Compound & System & Functional & Remark & Result \\
\hline
clean amorphous InGaZnO4 surface & etch step *GaCl + *O + HCl(g) → *GaCl-Cl + *O-H (HCl splitting its H-Cl bond; once the site has reacted with 1 HCl), one Ga whose initial neighbour distances are O 1.82, O 1.85, O 1.87, Cl 2.14 Å, in a 1.16 nm² cell & r²SCAN+rVV10 & one patch of a glass that a learned potential made & zero-point vibrational energy (ZPVE) correction to the pre-reaction adsorption energy 0.04 eV \\
H-Ge(110) surface with each top Ge atom singly terminated & etch step F2(g) → F (on a further Ge) + F (on a further H), with the surface's Ge-Ge and Ge-H parted, which frees HF, with the surface's Ge-Ge formed (the first reaction of F2 near the Ge-Ge back bond of (*Ge)(*GeH)GeF2; once the site has reacted with 1 HF), 1.36 nm² surface cell & r²SCAN+rVV10 & - & zero-point vibrational energy (ZPVE) correction to the pre-reaction adsorption energy 0.01 eV; zero-point energy correction to the reaction energy relative to the separated reactants 0.06 eV \\
bare (111)B face of InAs reconstructed with 2×2 periodicity & reaction Zn(CH3)2(g) → ZnCH3* + CH3* (dissociative adsorption) at two atoms of one trimer (bare As and bare As), 1.92 nm² surface cell & r²SCAN+rVV10 & - & zero-point vibrational energy (ZPVE) correction to the adsorption energy of the reactant before it reacts 0.04 eV \\